Calculated properties

V4GeSiN2 (P-6m2) | r²SCAN | reflectivity at 450 nm 45 % | reflectivity at 550 nm 50 % | reflectivity at 633 nm 57 % | reflectivity at 650 nm 60 %
W2RuB2 (Immm) | r²SCAN | reflectivity at 450 nm 57 % | reflectivity at 550 nm 60 % | reflectivity at 633 nm 61 % | reflectivity at 650 nm 61 %